DFT results

Calculations on La2IrO5 in I4/m (external pressure of 10 GPa) with r2SCAN meta-GGA yield a lattice constant a of 8.977 Å, a lattice constant c of 5.509 Å, a density of 8.229 g/cm³, a mean distance to the nearest neighbour of 2.076 Å, a shortest distance from Ir to its first shell of neighbours of 1.916 Å and a longest distance from Ir to its first shell of neighbours of 1.916 Å.

Calculations on InTaO4 in Cmcm ((001) plane strained biaxially by -1.6%) with HSE06 hybrid DFT yield a lattice constant a of 5.891 Å, a lattice constant b of 8.789 Å, a lattice constant c of 6.799 Å, a density of 6.788 g/cm³, a mean distance to the nearest neighbour of 1.878 Å and a shortest distance from Ta to its first shell of neighbours of 1.804 Å.